DFT results

| compound | system | method | remark | lg of the substrate-to-substrate uptake rate ratio, Ru(0001) divided by ZrO2, T = 150 °C | lg of the substrate-to-substrate uptake rate ratio, Ru(0001) divided by ZrO2, T = 250 °C | lg of the substrate-to-substrate uptake rate ratio, Ru(0001) divided by ZrO2, T = 350 °C |
|---|---|---|---|---|---|---|
| bare Ru(0001) vs. monoclinic ZrO2(-111) hydroxylated to 4.5 nm⁻² bridging OH | initial uptake of tricarbonyl(trimethylenemethane)ruthenium after the inhibitor trimethoxy(propyl)silane (100 Pa; a full layer wherever it stays), precursor pressure of 10 Pa | transition-state theory on rev-vdW-DF2//r2SCAN+rVV10 (no better than guessing on published processes) | this method missed its lab check on sticking probabilities; first steps on ideal surfaces, not a film's selectivity; this approach missed its lab check on selectivity; uptake on Ru(0001) may be too high; uptake on ZrO2 may be too low | 35.6 | 28.6 | 23.9 |